DFT results

Compound & Space group & Theory & Result \\
\hline
Mg₅InSi & No. 123 & SevenNet-0 (machine-learned potential) & elastic constant C44 9.96 GPa; ν (Hill average) 0.363; longitudinal wave velocity of the polycrystalline aggregate 4.544 km s⁻¹; transverse wave speed c_T in a polycrystalline solid 2.104 km s⁻¹; elastic-constant Debye temperature T_D 250.2 K \\
CdHgZn₂O₄ & No. 160 & SevenNet-0 (machine-learned potential) & elastic constant C44 8.90 GPa; ν (Hill average) 0.424; longitudinal wave velocity of the polycrystalline aggregate 4.148 km s⁻¹; transverse wave speed c_T in a polycrystalline solid 1.510 km s⁻¹; elastic-constant Debye temperature T_D 207.7 K \\
NiLi₃ & No. 123 & PET-OMat-S (machine-learned potential) & elastic constant C44 12.09 GPa; ν (Hill average) 0.364; longitudinal wave velocity of the polycrystalline aggregate 4.257 km s⁻¹; transverse wave speed c_T in a polycrystalline solid 1.966 km s⁻¹; elastic-constant Debye temperature T_D 270.8 K \\
KPt₂P₂ & No. 139 & PET-MAD-S 1.6 (machine-learned potential) & elastic constant C44 9.49 GPa; ν (Hill average) 0.317; longitudinal wave velocity of the polycrystalline aggregate 2.738 km s⁻¹; transverse wave speed c_T in a polycrystalline solid 1.417 km s⁻¹; elastic-constant Debye temperature T_D 169.3 K \\
LiMg₂AlSe₄ & No. 82 & PET-MAD-S 1.6 (machine-learned potential) & elastic constant C44 26.27 GPa; ν (Hill average) 0.308; longitudinal wave velocity of the polycrystalline aggregate 4.572 km s⁻¹; transverse wave speed c_T in a polycrystalline solid 2.409 km s⁻¹; elastic-constant Debye temperature T_D 275.6 K \\
AgMgSn & I4mm & DFT (PBEsol) & elastic constant C44 6.06 GPa; unscreened plasma energy averaged over polarisation directions 8.170 eV; Drude ħω_p (ab-plane component) 8.461 eV; ω_p ∥ c 7.555 eV; orientationally averaged ρλ figure of merit 9.161 10⁻¹⁶ Ω m²; resistivity–mean free path product in the basal plane 8.827 10⁻¹⁶ Ω m² \\
PtCuIn₄ & No. 97 & DFT (PBEsol) & elastic constant C44 17.54 GPa; unscreened plasma energy averaged over polarisation directions 6.873 eV; Drude ħω_p (ab-plane component) 7.014 eV; ω_p ∥ c 6.581 eV; orientationally averaged ρλ figure of merit 10.30 10⁻¹⁶ Ω m²; resistivity–mean free path product in the basal plane 10.26 10⁻¹⁶ Ω m² \\
hafnon (HfSiO₄) & - & DFT (r2SCAN) & elastic constant C44 119.5 GPa; ν (Hill average) 0.292; longitudinal wave velocity of the polycrystalline aggregate 7.560 km s⁻¹; transverse wave speed c_T in a polycrystalline solid 4.099 km s⁻¹; elastic-constant Debye temperature T_D 618.2 K \\
AuPdCuSn & I-4m2 & MACE-MPA-0 (machine-learned potential) & elastic constant C44 26.18 GPa; ν (Hill average) 0.418; longitudinal wave velocity of the polycrystalline aggregate 3.360 km s⁻¹; transverse wave speed c_T in a polycrystalline solid 1.263 km s⁻¹; elastic-constant Debye temperature T_D 166.9 K \\
Pb₅SSe₂Te₂ & No. 166 & PET-OMat-S (machine-learned potential) & elastic constant C44 33.26 GPa; ν (Hill average) 0.296; longitudinal wave velocity of the polycrystalline aggregate 2.985 km s⁻¹; transverse wave speed c_T in a polycrystalline solid 1.607 km s⁻¹; elastic-constant Debye temperature T_D 169.2 K \\
VMoSi₄C₆ & No. 156 & PET-OMat-S (machine-learned potential) & elastic constant C44 72.52 GPa; ν (Hill average) 0.280; longitudinal wave velocity of the polycrystalline aggregate 9.059 km s⁻¹; transverse wave speed c_T in a polycrystalline solid 5.008 km s⁻¹; elastic-constant Debye temperature T_D 745.3 K \\
KSrSb & No. 194 & PET-OMAD-S (machine-learned potential) & elastic constant C44 19.27 GPa; ν (Hill average) 0.229; longitudinal wave velocity of the polycrystalline aggregate 3.473 km s⁻¹; transverse wave speed c_T in a polycrystalline solid 2.060 km s⁻¹; elastic-constant Debye temperature T_D 209.9 K \\
PbO & P63/mmc & DFT (PBEsol) & elastic constant C44 28.15 GPa; ν (Hill average) 0.338; longitudinal wave velocity of the polycrystalline aggregate 3.657 km s⁻¹; transverse wave speed c_T in a polycrystalline solid 1.811 km s⁻¹; elastic-constant Debye temperature T_D 233.3 K \\
Nb₃Mo₄ & No. 160 & MACE-MPA-0 (machine-learned potential) & elastic constant C44 122.0 GPa; ν (Hill average) 0.363; longitudinal wave velocity of the polycrystalline aggregate 6.317 km s⁻¹; transverse wave speed c_T in a polycrystalline solid 2.929 km s⁻¹; elastic-constant Debye temperature T_D 384.5 K \\
Lu3Zr2N4 & P-3m1 & PET-OMAD-S (machine-learned potential) & elastic constant C44 94.66 GPa; ν (Hill average) 0.246 \\
InGa5Al2As8 & R3m & PET-OMAD-S (machine-learned potential) & elastic constant C44 30.04 GPa; ν (Hill average) 0.267; empirical Vickers hardness estimate 5.181 GPa; longitudinal wave velocity of the polycrystalline aggregate 4.673 km s⁻¹; transverse wave speed c_T in a polycrystalline solid 2.635 km s⁻¹; elastic-constant Debye temperature T_D 304.9 K \\